DFT results

Calculations on a Si dangling bond (backed by one Ge, one O and one Si) with added NH2 near the interface of HfO2/SiO2 on Si0.75Ge0.25(001) strained to Si (0.6 Å into Si0.75Ge0.25 from interface 1 (top (001) face of Si0.75Ge0.25, in contact with SiO2)) with HSE06 (remark: one site in one model) yield a total spin magnetic moment (q = 0) of 0.00 μB.
Calculations on the product complex of the gas-phase ligand exchange Ir(acac)(CO)2 + SiH2Cl2 → IrCl(CO)2 + SiH2ClOC(CH3)(CHC(CH3)(O)) (singlet; acac: acetylacetonate) with ωB97M-V//ωB97X-D3(BJ) (remark: not checked against measurements) yield an enthalpy relative to the separated reactants at 298 K of -35.8 kJ mol⁻¹.
With DD-r²SCAN, we obtain for Y on In's site in bixbyite In2O3 in Ia-3 (in its lowest form at each charge) (remark: the supercell may bias an open shell's anisotropy; not checked against measurements) a lowest eigenvalue of the elastic dipole tensor in charge state +1, with the Fermi level at the VBM (positive for lattice expansion) of 4.4 eV, an intermediate principal value of the elastic dipole tensor (positive = expansive) for charge state +1, Fermi level at the VBM of 9.1 eV and a largest elastic dipole eigenvalue at charge +1, Fermi energy at the valence-band maximum (positive if the lattice expands) of 10.7 eV.
Calculations on the etch step (*N)2(*NH)Si(NH2) + HF(g) + HF(g) → (*N)(*NH)SiF(NH2) + *NH + HF(g) (HF breaking the Si-N back bond (to *N), with a second HF as the proton's relay) on amorphous Si3N4 with NH2 and NH surface densities of 4.3 and 4.3 nm⁻² (scission of the 1.81 Å bond at the Si with starting Si-N bonds of 1.71, 1.71, 1.81 and 1.85 Å, in-plane cell area 1.16 nm²) with r²SCAN+rVV10 (remark: a lower adsorbed state, with the proton already passed, may exist; a proton is already shared or passed in the adsorbed state; one patch of a glass that a learned potential made; one site of one small amorphous model; the surface is metastable, as it has a lower form) yield a ZPE correction to the activation energy from the adsorbed state of 0.08 eV and a ZPE contribution to E_coads of both molecules before reaction of 0.15 eV.